Relaxed structures from a DFT study of Si substituting for Al at the coincidence interface of NiAl(110) with N-terminated wurtzite AlN(000-1)

They can include metastable forms and reference structures, such as a clean host or a free molecule. Learned potentials proposed many of the starting structures, and made any amorphous part.

A periodic cell (Al97N44Ni54Si), relaxed in r2SCAN with the first 38 atoms held:
196
Lattice="0 8.0993 0 -11.4542 0 0 0.2327 -0.3445 24.4566" pbc="T T T"
N -10.831 3.317 20.547
N -6.683 7.758 20.545
N -9.78 0.406 20.621
N -1.451 1.138 20.65
N -4.585 1.871 20.622
N -7.696 2.583 20.568
N -2.509 4.079 20.589
N -5.62 4.825 20.615
N -8.712 5.543 20.612
N -0.382 6.274 20.596
N -3.549 7.023 20.559
Al -2.155 5.847 21.09
Al -3.206 0.655 21.216
Al -6.334 1.389 21.159
Al -9.443 2.183 21.192
Al -1.115 2.923 21.241
Al -10.458 5.036 21.162
Al -5.301 6.611 21.161
Al -0.059 -0.08 21.291
Al -4.247 3.633 21.283
Al -7.349 4.309 21.256
Al -8.4 7.311 21.261
Ni -6.362 7.704 23.45
Ni -9.267 3.592 23.529
Ni -3.523 7.71 23.565
Al -10.706 1.596 23.739
Al -7.821 1.606 23.709
Al -4.938 1.633 23.685
Al -2.098 1.623 23.724
Ni -6.432 3.643 23.675
Ni -0.684 3.629 23.657
Ni -3.584 3.658 23.727
Al -7.819 5.661 23.746
Ni -9.199 7.661 23.707
Ni -0.631 7.693 23.741
Al -10.674 5.668 23.791
Al -4.978 5.652 23.759
Al -2.094 5.662 23.805
Al -10.912 3.967 1.226
Al -8.072 3.967 1.228
Al -8.019 8.023 1.227
Al -5.206 8.037 1.184
Al -2.359 8.032 1.236
Ni -9.476 1.923 1.271
Ni -0.913 1.943 1.3
Ni -6.617 1.971 1.27
Ni -3.777 1.974 1.301
Al -5.206 3.98 1.269
Al -2.333 3.981 1.259
Ni -9.459 5.998 1.326
Ni -6.629 5.985 1.336
Ni -3.791 6.009 1.303
Ni -0.892 6.005 1.304
Al -10.907 8.021 1.27
Al -10.938 1.944 3.282
Al -8.055 1.94 3.276
Al -5.179 1.945 3.285
Al -2.339 1.945 3.305
Ni -9.498 3.965 3.257
Ni -6.62 3.974 3.308
Ni -3.753 3.97 3.325
Ni -0.913 3.962 3.284
Al -10.932 5.988 3.315
Al -8.057 5.994 3.326
Al -5.183 5.996 3.325
Al -2.334 5.993 3.318
Ni -9.49 8.018 3.294
Ni -6.602 8.022 3.256
Ni -3.768 8.021 3.264
Ni -0.921 8.017 3.282
Ni -6.586 1.936 5.245
Ni -9.527 1.925 5.252
Ni -3.747 1.942 5.327
Ni -0.93 1.934 5.319
Al -10.949 3.961 5.317
Al -8.076 3.962 5.284
Al -5.179 3.959 5.343
Ni -9.529 5.993 5.339
Ni -6.602 5.964 5.334
Al -10.943 8.011 5.308
Al -8.042 7.999 5.285
Al -5.177 8.004 5.327
Al -2.347 8.01 5.338
Al -2.32 3.962 5.385
Ni -3.74 5.971 5.352
Ni -0.916 5.998 5.359
Al -8.049 1.931 7.163
Ni -0.888 -0.084 7.34
Al -5.207 1.93 7.331
Al -10.94 1.954 7.326
Ni -9.486 3.934 7.285
Ni -6.661 3.956 7.326
Al -8.073 5.963 7.303
Ni -9.498 7.981 7.311
Ni -3.746 -0.086 7.405
Al -2.344 1.932 7.416
Ni -3.798 3.957 7.432
Al -10.921 5.926 7.411
Al -5.187 5.986 7.378
Al -2.316 5.972 7.422
Ni -6.632 7.967 7.351
Ni -0.892 3.94 7.455
Ni -9.386 1.826 9.131
Si -8.066 -0.01 9.17
Ni -6.786 1.955 9.217
Al -10.851 -0.106 9.371
Al -5.26 -0.055 9.386
Al -2.23 -0.103 9.382
Ni -0.79 1.882 9.422
Ni -10.757 3.878 9.421
Al -2.369 3.914 9.422
Al -8.238 3.95 9.391
Al -5.36 4.015 9.386
Ni -9.418 6.105 9.401
Ni -6.74 6.107 9.379
Ni -3.932 1.948 9.462
Ni -0.793 5.893 9.5
Ni -3.762 6.008 9.477
Ni -3.679 -0.079 11.201
Al -10.34 2.187 11.213
Ni -0.675 -0.033 11.292
Al -5.743 2 11.298
Ni -0.921 3.619 11.263
Ni -3.99 3.849 11.304
Ni -6.889 4.427 11.284
Al -10.697 5.375 11.288
Al -8.095 6.622 11.283
Al -2.242 5.909 11.407
Al -5.208 6.119 11.362
Al -2.454 1.883 11.469
N -9.541 2.17 12.979
N -8.355 7.289 13.034
N -3.16 0.771 13.102
N -6.258 1.472 13.059
N -0.093 -0.036 13.186
N -1.172 2.921 13.183
N -7.363 4.382 13.192
N -10.489 5.18 13.167
N -5.271 6.582 13.208
N -4.22 3.668 13.274
N -2.158 5.886 13.29
Al -9.789 0.394 13.611
Al -7.742 2.621 13.583
Al -10.862 3.394 13.699
Al -3.526 7.095 13.744
Al -6.63 7.811 13.662
Al -1.396 1.144 13.794
Al -4.546 1.923 13.782
Al -2.502 4.124 13.787
Al -5.624 4.805 13.776
Al -8.722 5.55 13.752
Al -0.414 6.348 13.788
N -9.767 0.394 15.547
N -7.713 2.595 15.54
N -10.817 3.351 15.603
N -8.736 5.56 15.63
N -3.535 7.06 15.649
N -6.664 7.782 15.576
N -1.446 1.144 15.665
N -4.569 1.872 15.657
N -2.485 4.093 15.687
N -5.618 4.819 15.666
N -0.397 6.296 15.677
Al -0.047 -0.041 16.217
Al -6.334 1.431 16.183
Al -9.438 2.144 16.164
Al -1.108 2.907 16.227
Al -4.237 3.641 16.232
Al -7.367 4.349 16.187
Al -10.474 5.104 16.22
Al -2.154 5.857 16.228
Al -5.29 6.589 16.194
Al -8.403 7.323 16.186
Al -3.191 0.702 16.253
N -0.066 -0.017 18.12
N -3.197 0.725 18.141
N -6.328 1.448 18.086
N -9.445 2.167 18.072
N -1.117 2.915 18.117
N -4.251 3.656 18.126
N -7.37 4.378 18.096
N -10.475 5.12 18.116
N -2.157 5.872 18.132
N -5.296 6.604 18.096
N -8.418 7.336 18.087
Al -9.781 0.424 18.712
Al -1.445 1.165 18.734
Al -4.587 1.905 18.709
Al -7.708 2.626 18.67
Al -10.823 3.354 18.666
Al -2.503 4.1 18.691
Al -5.628 4.842 18.699
Al -8.727 5.576 18.698
Al -0.395 6.318 18.688
Al -3.55 7.059 18.669
Al -6.677 7.789 18.657

A periodic cell (Al97N44Ni54Si), relaxed in r2SCAN with the first 38 atoms held:
196
Lattice="0 8.0993 0 -11.4542 0 0 0.2327 -0.3445 24.4566" pbc="T T T"
N -10.831 3.317 20.547
N -6.683 7.758 20.545
N -9.78 0.406 20.621
N -1.451 1.138 20.65
N -4.585 1.871 20.622
N -7.696 2.583 20.568
N -2.509 4.079 20.589
N -5.62 4.825 20.615
N -8.712 5.543 20.612
N -0.382 6.274 20.596
N -3.549 7.023 20.559
Al -2.155 5.847 21.09
Al -3.206 0.655 21.216
Al -6.334 1.389 21.159
Al -9.443 2.183 21.192
Al -1.115 2.923 21.241
Al -10.458 5.036 21.162
Al -5.301 6.611 21.161
Al -0.059 -0.08 21.291
Al -4.247 3.633 21.283
Al -7.349 4.309 21.256
Al -8.4 7.311 21.261
Ni -6.362 7.704 23.45
Ni -9.267 3.592 23.529
Ni -3.523 7.71 23.565
Al -10.706 1.596 23.739
Al -7.821 1.606 23.709
Al -4.938 1.633 23.685
Al -2.098 1.623 23.724
Ni -6.432 3.643 23.675
Ni -0.684 3.629 23.657
Ni -3.584 3.658 23.727
Al -7.819 5.661 23.746
Ni -9.199 7.661 23.707
Ni -0.631 7.693 23.741
Al -10.674 5.668 23.791
Al -4.978 5.652 23.759
Al -2.094 5.662 23.805
Al -10.914 3.974 1.225
Al -8.074 3.975 1.227
Al -8.023 8.031 1.227
Al -5.211 8.043 1.184
Al -2.364 8.038 1.236
Ni -9.476 1.932 1.269
Ni -6.62 1.978 1.27
Ni -3.785 1.98 1.3
Ni -0.917 1.95 1.298
Al -5.212 3.988 1.269
Al -2.34 3.988 1.258
Ni -9.459 6.007 1.327
Ni -6.633 5.993 1.337
Ni -3.798 6.016 1.304
Ni -0.894 6.011 1.304
Al -10.909 8.028 1.272
Al -10.94 1.959 3.277
Al -8.056 1.957 3.278
Al -5.19 1.961 3.289
Al -2.354 1.961 3.297
Ni -9.498 3.981 3.253
Ni -6.626 3.989 3.313
Ni -3.769 3.986 3.325
Ni -0.92 3.976 3.275
Al -10.935 6.005 3.313
Al -8.061 6.011 3.332
Al -5.195 6.011 3.331
Al -2.343 6.008 3.315
Ni -9.488 8.035 3.3
Ni -6.61 8.035 3.256
Ni -3.781 8.035 3.263
Ni -0.931 8.033 3.282
Ni -9.524 1.948 5.249
Al -10.953 -0.063 5.298
Al -8.052 -0.075 5.3
Al -5.184 -0.07 5.328
Al -2.36 -0.063 5.336
Ni -6.594 1.957 5.258
Ni -3.763 1.973 5.329
Ni -0.95 1.957 5.295
Al -10.957 3.989 5.297
Al -8.08 3.987 5.294
Ni -9.533 6.019 5.347
Ni -0.925 6.028 5.348
Al -5.194 3.988 5.359
Al -2.331 3.991 5.371
Ni -6.616 5.987 5.353
Ni -3.753 6.001 5.355
Al -8.056 1.958 7.188
Ni -9.557 -0.074 7.318
Ni -6.615 -0.087 7.33
Al -10.978 2.004 7.272
Al -5.22 1.978 7.346
Ni -9.508 3.958 7.269
Al -8.105 6.024 7.341
Ni -3.754 -0.042 7.409
Ni -0.889 -0.046 7.356
Al -2.348 1.965 7.409
Ni -6.691 4.02 7.357
Ni -3.774 3.994 7.432
Ni -0.906 3.985 7.424
Al -10.929 5.949 7.398
Al -5.193 6.021 7.391
Al -2.323 6.014 7.415
Ni -9.486 1.914 9.084
Si -10.885 -0.022 9.235
Ni -6.8 2.102 9.237
Al -8.065 0.076 9.282
Al -2.239 -0.068 9.406
Al -5.278 -0.029 9.376
Ni -0.754 1.864 9.424
Ni -10.816 3.945 9.41
Al -2.324 3.943 9.422
Al -8.31 4.038 9.412
Al -5.318 4.048 9.378
Ni -6.753 6.102 9.387
Ni -3.899 1.961 9.452
Ni -3.727 6.029 9.483
Ni -0.784 6.009 9.475
Ni -9.531 6.232 9.461
Ni -3.723 -0.066 11.201
Ni -0.455 -0.121 11.211
Al -10.295 2.211 11.211
Al -5.746 1.956 11.293
Ni -0.908 3.572 11.28
Ni -3.966 3.843 11.302
Ni -6.846 4.339 11.264
Al -10.742 5.372 11.317
Al -5.21 6.103 11.346
Al -8.087 6.485 11.322
Al -2.225 5.912 11.401
Al -2.458 1.866 11.466
N -9.522 2.159 12.981
N -8.343 7.25 13.044
N -3.141 0.762 13.088
N -6.246 1.455 13.068
N -0.076 -0.047 13.167
N -1.161 2.903 13.189
N -7.356 4.376 13.184
N -10.483 5.163 13.188
N -5.26 6.573 13.194
N -4.21 3.66 13.269
N -2.146 5.881 13.281
Al -9.771 0.374 13.602
Al -7.725 2.613 13.581
Al -10.853 3.377 13.704
Al -3.517 7.086 13.735
Al -6.623 7.793 13.661
Al -1.379 1.125 13.788
Al -4.533 1.914 13.778
Al -2.491 4.116 13.781
Al -5.615 4.797 13.77
Al -8.719 5.53 13.779
Al -0.405 6.343 13.791
N -9.758 0.385 15.543
N -7.703 2.588 15.54
N -10.809 3.34 15.608
N -8.729 5.546 15.647
N -3.528 7.053 15.641
N -6.656 7.771 15.577
N -1.437 1.132 15.66
N -4.559 1.864 15.653
N -2.476 4.087 15.682
N -5.611 4.812 15.661
N -0.391 6.291 15.679
Al -0.038 -0.048 16.219
Al -3.183 0.693 16.25
Al -6.325 1.423 16.179
Al -9.429 2.135 16.164
Al -1.103 2.897 16.224
Al -4.229 3.634 16.228
Al -7.356 4.338 16.193
Al -10.471 5.094 16.224
Al -2.148 5.851 16.227
Al -5.283 6.581 16.193
Al -8.395 7.315 16.187
N -0.062 -0.021 18.12
N -3.192 0.72 18.138
N -6.322 1.444 18.084
N -9.44 2.162 18.072
N -1.115 2.91 18.115
N -4.246 3.651 18.123
N -7.363 4.373 18.099
N -10.473 5.115 18.119
N -2.154 5.868 18.13
N -5.292 6.599 18.095
N -8.414 7.331 18.088
Al -9.776 0.42 18.713
Al -1.442 1.161 18.734
Al -4.582 1.901 18.707
Al -7.703 2.62 18.67
Al -10.82 3.349 18.665
Al -2.5 4.096 18.691
Al -5.623 4.837 18.7
Al -8.723 5.571 18.698
Al -0.392 6.314 18.689
Al -3.547 7.055 18.669
Al -6.672 7.785 18.656

A periodic cell (Al97N44Ni54Si), relaxed in r2SCAN with the first 38 atoms held:
196
Lattice="0 8.0993 0 -11.4542 0 0 0.2327 -0.3445 24.4566" pbc="T T T"
N -10.831 3.317 20.547
N -6.683 7.758 20.545
N -9.78 0.406 20.621
N -1.451 1.138 20.65
N -4.585 1.871 20.622
N -7.696 2.583 20.568
N -2.509 4.079 20.589
N -5.62 4.825 20.615
N -8.712 5.543 20.612
N -0.382 6.274 20.596
N -3.549 7.023 20.559
Al -2.155 5.847 21.09
Al -3.206 0.655 21.216
Al -6.334 1.389 21.159
Al -9.443 2.183 21.192
Al -1.115 2.923 21.241
Al -10.458 5.036 21.162
Al -5.301 6.611 21.161
Al -0.059 -0.08 21.291
Al -4.247 3.633 21.283
Al -7.349 4.309 21.256
Al -8.4 7.311 21.261
Ni -6.362 7.704 23.45
Ni -9.267 3.592 23.529
Ni -3.523 7.71 23.565
Al -10.706 1.596 23.739
Al -7.821 1.606 23.709
Al -4.938 1.633 23.685
Al -2.098 1.623 23.724
Ni -6.432 3.643 23.675
Ni -0.684 3.629 23.657
Ni -3.584 3.658 23.727
Al -7.819 5.661 23.746
Ni -9.199 7.661 23.707
Ni -0.631 7.693 23.741
Al -10.674 5.668 23.791
Al -4.978 5.652 23.759
Al -2.094 5.662 23.805
Al -10.909 3.974 1.227
Al -8.07 3.975 1.23
Al -8.017 8.031 1.224
Al -5.202 8.044 1.184
Al -2.356 8.038 1.235
Ni -9.473 1.93 1.271
Ni -0.911 1.95 1.3
Ni -6.614 1.98 1.271
Ni -3.775 1.981 1.301
Al -5.204 3.988 1.27
Al -2.331 3.987 1.26
Ni -9.457 6.005 1.328
Ni -6.627 5.994 1.335
Ni -3.788 6.015 1.302
Ni -0.888 6.01 1.304
Al -10.905 8.027 1.269
Al -10.933 1.959 3.281
Al -8.048 1.958 3.276
Al -5.174 1.961 3.286
Al -2.336 1.96 3.305
Ni -9.495 3.98 3.265
Ni -6.613 3.99 3.313
Ni -3.749 3.985 3.327
Ni -0.907 3.977 3.285
Al -10.928 6.004 3.317
Al -8.053 6.009 3.327
Al -5.178 6.012 3.323
Al -2.328 6.008 3.318
Ni -9.483 8.034 3.291
Ni -6.6 8.037 3.252
Ni -3.761 8.036 3.262
Ni -0.918 8.033 3.28
Ni -6.578 1.955 5.248
Al -10.94 -0.063 5.302
Al -5.162 -0.071 5.316
Al -2.339 -0.063 5.342
Ni -9.517 1.953 5.25
Ni -3.74 1.974 5.332
Ni -0.924 1.962 5.314
Al -10.939 3.988 5.325
Al -8.068 3.986 5.292
Ni -9.523 6.016 5.345
Ni -6.594 5.982 5.33
Al -8.036 8.023 5.282
Al -5.178 3.983 5.352
Al -2.308 3.989 5.382
Ni -3.733 5.996 5.352
Ni -0.908 6.026 5.362
Al -8.03 1.941 7.168
Ni -9.515 -0.066 7.284
Ni -6.587 -0.091 7.307
Al -10.938 1.99 7.313
Al -5.207 1.975 7.344
Ni -9.451 3.981 7.316
Al -8.064 6.037 7.307
Ni -0.873 -0.053 7.352
Ni -3.745 -0.044 7.407
Al -2.33 1.961 7.414
Ni -6.688 4.012 7.363
Ni -3.771 3.988 7.415
Al -10.91 5.967 7.417
Al -5.178 6.017 7.377
Al -2.31 6.008 7.42
Ni -0.88 3.979 7.462
Ni -9.396 1.973 9.112
Al -8.042 0.063 9.24
Ni -6.801 2.147 9.25
Si -8.224 3.999 9.3
Al -10.8 -0.079 9.373
Al -2.226 -0.077 9.389
Al -5.268 -0.028 9.376
Ni -0.777 1.901 9.423
Ni -10.754 3.929 9.442
Al -2.354 3.938 9.419
Al -5.294 4.048 9.374
Ni -9.392 6.047 9.437
Ni -6.73 6.093 9.377
Ni -3.898 1.963 9.459
Ni -0.804 5.936 9.489
Ni -3.755 6.031 9.481
Ni -3.697 -0.06 11.204
Al -10.352 2.153 11.214
Ni -6.968 4.321 11.184
Ni -0.652 -0.068 11.289
Al -5.733 1.949 11.293
Ni -0.909 3.625 11.259
Ni -3.974 3.844 11.305
Al -10.745 5.434 11.308
Al -5.227 6.097 11.344
Al -8.086 6.546 11.319
Al -2.248 5.914 11.409
Al -2.436 1.885 11.478
N -9.55 2.156 12.977
N -8.36 7.264 13.048
N -3.166 0.761 13.106
N -6.262 1.459 13.062
N -0.099 -0.045 13.191
N -1.186 2.907 13.173
N -7.377 4.377 13.153
N -10.504 5.174 13.178
N -5.285 6.566 13.189
N -4.232 3.661 13.27
N -2.168 5.879 13.292
Al -9.793 0.379 13.614
Al -7.747 2.615 13.566
Al -10.873 3.384 13.692
Al -3.54 7.084 13.738
Al -6.637 7.799 13.663
Al -1.404 1.131 13.799
Al -4.552 1.916 13.782
Al -2.514 4.117 13.783
Al -5.642 4.792 13.763
Al -8.735 5.531 13.763
Al -0.428 6.341 13.799
N -9.771 0.386 15.549
N -7.718 2.591 15.53
N -10.825 3.343 15.599
N -8.741 5.547 15.636
N -3.545 7.053 15.645
N -6.668 7.773 15.576
N -1.452 1.136 15.668
N -4.575 1.866 15.656
N -2.492 4.086 15.684
N -5.629 4.812 15.657
N -0.405 6.29 15.684
Al -0.052 -0.046 16.22
Al -6.34 1.425 16.179
Al -9.443 2.138 16.16
Al -1.115 2.9 16.227
Al -4.245 3.636 16.229
Al -7.372 4.339 16.191
Al -10.483 5.095 16.221
Al -2.163 5.851 16.228
Al -5.298 6.58 16.194
Al -8.407 7.314 16.186
Al -3.199 0.695 16.252
N -0.069 -0.02 18.121
N -3.201 0.721 18.14
N -6.332 1.445 18.083
N -9.448 2.164 18.069
N -1.121 2.912 18.116
N -4.255 3.653 18.123
N -7.372 4.373 18.097
N -10.479 5.115 18.116
N -2.162 5.869 18.131
N -5.3 6.599 18.095
N -8.421 7.331 18.086
Al -9.783 0.421 18.712
Al -1.449 1.162 18.734
Al -4.59 1.902 18.707
Al -7.711 2.621 18.67
Al -10.826 3.35 18.666
Al -2.507 4.096 18.692
Al -5.631 4.838 18.701
Al -8.73 5.572 18.698
Al -0.398 6.315 18.688
Al -3.554 7.055 18.669
Al -6.68 7.785 18.656

A periodic cell (Al97N44Ni54Si), relaxed in r2SCAN with the first 38 atoms held:
196
Lattice="0 8.0993 0 -11.4542 0 0 0.2327 -0.3445 24.4566" pbc="T T T"
N -10.831 3.317 20.547
N -6.683 7.758 20.545
N -9.78 0.406 20.621
N -1.451 1.138 20.65
N -4.585 1.871 20.622
N -7.696 2.583 20.568
N -2.509 4.079 20.589
N -5.62 4.825 20.615
N -8.712 5.543 20.612
N -0.382 6.274 20.596
N -3.549 7.023 20.559
Al -2.155 5.847 21.09
Al -3.206 0.655 21.216
Al -6.334 1.389 21.159
Al -9.443 2.183 21.192
Al -1.115 2.923 21.241
Al -10.458 5.036 21.162
Al -5.301 6.611 21.161
Al -0.059 -0.08 21.291
Al -4.247 3.633 21.283
Al -7.349 4.309 21.256
Al -8.4 7.311 21.261
Ni -6.362 7.704 23.45
Ni -9.267 3.592 23.529
Ni -3.523 7.71 23.565
Al -10.706 1.596 23.739
Al -7.821 1.606 23.709
Al -4.938 1.633 23.685
Al -2.098 1.623 23.724
Ni -6.432 3.643 23.675
Ni -0.684 3.629 23.657
Ni -3.584 3.658 23.727
Al -7.819 5.661 23.746
Ni -9.199 7.661 23.707
Ni -0.631 7.693 23.741
Al -10.674 5.668 23.791
Al -4.978 5.652 23.759
Al -2.094 5.662 23.805
Al -10.908 3.974 1.23
Al -8.07 3.974 1.232
Al -8.019 8.03 1.225
Al -5.205 8.043 1.182
Al -2.354 8.038 1.235
Ni -9.474 1.931 1.272
Ni -6.617 1.978 1.271
Ni -3.775 1.98 1.302
Ni -0.908 1.951 1.3
Al -5.205 3.987 1.274
Al -2.332 3.987 1.263
Ni -9.456 6.005 1.33
Ni -6.629 5.992 1.336
Ni -3.79 6.017 1.302
Ni -0.886 6.01 1.306
Al -10.903 8.027 1.271
Ni -6.605 8.035 3.247
Al -10.929 1.959 3.288
Al -8.051 1.957 3.28
Al -5.179 1.961 3.284
Al -2.335 1.961 3.301
Ni -9.49 3.982 3.266
Ni -6.618 3.988 3.322
Ni -3.752 3.984 3.337
Ni -0.906 3.977 3.288
Al -10.925 6.003 3.323
Al -8.053 6.008 3.334
Al -5.183 6.009 3.323
Al -2.328 6.007 3.316
Ni -9.481 8.032 3.296
Ni -3.765 8.035 3.255
Ni -0.913 8.033 3.283
Ni -6.583 1.957 5.249
Al -10.935 -0.064 5.311
Al -5.17 -0.071 5.305
Al -2.337 -0.064 5.329
Ni -9.508 1.952 5.263
Ni -3.744 1.969 5.321
Ni -0.928 1.964 5.314
Al -10.937 3.987 5.323
Al -8.059 3.987 5.315
Ni -6.597 5.984 5.342
Ni -3.737 5.999 5.343
Al -8.038 8.024 5.294
Al -5.178 3.984 5.36
Al -2.323 3.989 5.391
Ni -9.516 6.014 5.356
Ni -0.91 6.02 5.365
Al -8.025 1.962 7.193
Ni -9.505 -0.074 7.305
Ni -6.591 -0.087 7.309
Ni -0.888 -0.054 7.344
Al -10.948 1.988 7.31
Al -5.2 1.956 7.319
Ni -9.473 3.973 7.304
Al -8.063 6.02 7.333
Ni -3.738 -0.042 7.373
Al -2.34 1.97 7.409
Ni -6.62 4.022 7.417
Ni -0.893 3.98 7.443
Al -10.911 5.963 7.421
Al -5.172 6.034 7.37
Al -2.32 6.003 7.417
Ni -3.823 3.989 7.497
Ni -9.42 1.932 9.1
Ni -6.73 2.13 9.236
Al -8.02 0.062 9.271
Al -10.828 -0.058 9.374
Al -2.248 -0.071 9.367
Al -5.243 -0.026 9.36
Ni -0.794 1.905 9.42
Ni -3.931 2.012 9.448
Ni -10.8 3.931 9.419
Al -2.327 3.941 9.433
Al -8.279 4.004 9.448
Si -5.302 4.044 9.373
Ni -9.423 6.125 9.426
Ni -6.67 6.065 9.383
Ni -3.78 5.985 9.475
Ni -0.817 5.955 9.484
Ni -3.688 -0.037 11.188
Al -10.32 2.194 11.2
Ni -6.714 4.285 11.211
Ni -0.695 -0.06 11.281
Al -5.744 1.879 11.3
Ni -0.899 3.616 11.273
Ni -4.058 3.856 11.274
Al -10.736 5.426 11.289
Al -8.05 6.44 11.313
Al -2.251 5.93 11.403
Al -5.195 6.166 11.37
Al -2.456 1.911 11.478
N -9.545 2.157 12.972
N -8.354 7.24 13.025
N -3.169 0.767 13.107
N -6.268 1.449 13.077
N -7.372 4.382 13.138
N -0.101 -0.045 13.178
N -1.192 2.91 13.174
N -10.504 5.171 13.167
N -5.279 6.575 13.219
N -4.23 3.657 13.257
N -2.172 5.881 13.285
Al -9.788 0.37 13.592
Al -7.745 2.619 13.562
Al -10.875 3.381 13.687
Al -3.536 7.093 13.745
Al -6.646 7.791 13.671
Al -1.404 1.132 13.791
Al -4.556 1.916 13.785
Al -2.518 4.12 13.783
Al -5.636 4.796 13.76
Al -8.738 5.526 13.766
Al -0.427 6.341 13.789
N -9.769 0.383 15.536
N -7.718 2.593 15.527
N -10.826 3.341 15.594
N -8.742 5.544 15.636
N -3.541 7.054 15.65
N -6.673 7.771 15.582
N -1.451 1.136 15.662
N -4.575 1.867 15.657
N -2.494 4.087 15.683
N -5.627 4.81 15.655
N -0.404 6.289 15.676
Al -0.05 -0.047 16.213
Al -6.342 1.425 16.178
Al -9.443 2.136 16.153
Al -1.116 2.899 16.223
Al -4.245 3.635 16.231
Al -7.37 4.338 16.192
Al -10.484 5.093 16.219
Al -2.161 5.851 16.229
Al -5.297 6.579 16.192
Al -8.41 7.313 16.186
Al -3.197 0.696 16.252
N -0.069 -0.021 18.117
N -3.2 0.721 18.14
N -6.332 1.445 18.083
N -9.448 2.162 18.065
N -1.121 2.911 18.114
N -4.255 3.653 18.124
N -7.372 4.373 18.097
N -10.479 5.114 18.114
N -2.16 5.868 18.131
N -5.3 6.598 18.094
N -8.423 7.33 18.086
Al -9.783 0.42 18.711
Al -1.448 1.161 18.733
Al -4.591 1.902 18.708
Al -7.712 2.621 18.67
Al -10.826 3.349 18.665
Al -2.506 4.096 18.692
Al -5.631 4.838 18.701
Al -8.73 5.571 18.698
Al -0.398 6.315 18.688
Al -3.554 7.055 18.668
Al -6.68 7.785 18.655
